First-principles data

## amorphous SiO2 of ordinary density, built by bond switching, one N2 molecule, at one cell's bottleneck, in a ring of 7 Si and 7 O atoms, centred 2.38 Å from the nearest atom of the undisturbed glass, closest contact N to O 2.55 Å
r²SCAN+rVV10 results
remark: this method missed its lab check on average over such films; the glass is a bond-switching model
permeation activation energy EP (maximum along the most favorable pathway through the glass, measured from the free gas): 0.57 eV
bottleneck energy of the easiest diffusion path through the glass, relative to the most stable site: 0.85 eV
ZPE correction to the permeation barrier: 0.05 eV

## porous organosilicate glass (SiCOH) with two methyl groups to three Si (modelled as Si27C18O45H54), one Kr atom
PBE0-D3(BJ) on r²SCAN+rVV10 geometries results
remark: not checked against measurements; the glass is a bond-switching model; in some cells what the saddle joins is unconfirmed, or a lower path may be missing, or the top is approximate, as no saddle converged
median permeation barrier over 5 cells (highest point on the lowest-barrier path through the glass, relative to the free gas): -0.13 eV
median diffusion barrier over 5 cells (highest point on the lowest-barrier path through the glass, relative to the lowest-energy site): 0.12 eV